Computed values

1. CdZn3O4 (I-42m): PBEsol (remark: doubtful: the gap is so narrow that the bands may be inverted) effective mass of electrons 0.05 m₀
2. Cr₂Rh₂C (R3̄m, no. 166), (101̄1) surface, d_slab = 4.7 Å: r2SCAN (remark: doubtful) surface energy γ 2.15 J/m2
3. Ta₆Mo₅Co (Immm, no. 71): EAM (force field) (remark: without LO-TO splitting) maximum zone-center phonon frequency (no LO-TO splitting) 236 cm^-1
4. Rh2Ga2Ge (P-3m1), Al substituting for Ga, 1 in 12: r2SCAN+SOC density of states within about 0.4 eV of the Fermi energy 0.468 states/eV per atom
5. ordered In₀.₈Al₀.₂N (Cm, no. 8), neutral N vacancy defect (site 4 of 5), calculated in a cell of 30 atoms: r2SCAN average nearest-neighbor outward relaxation at the defect site -0.077 Å, maximum host-atom displacement Δr_max 0.097 Å
6. CsNa2P (Pmmn): WC calculated largest eigenvalue gap in the neighborhood of the Fermi level 0.309 eV, calculated highest occupied to lowest unoccupied eigenvalue gap 0.309 eV
7. phenacite-type Ge₃N₄: r2SCAN+rVV10 calculated largest eigenvalue gap in the neighborhood of the Fermi level 2.692 eV, calculated highest occupied to lowest unoccupied eigenvalue gap 2.692 eV
8. Mg₆In₂Ga (P6̄2m, no. 189), (101̄0) surface, d_slab = 6.9 Å: PET-OMat-S (machine-learned potential) surface energy γ 0.58 J/m2